InAu2Sb (P4/mmm) | r2SCAN-L | electronic DOS in a window of about ±0.2 eV centered on the Fermi energy 0.406 states/eV per atom | average vF 10.34 10⁵ m/s
Cu7Ag (Fm-3m) | BEEF-vdW | V/N 13.2 Å³ per atom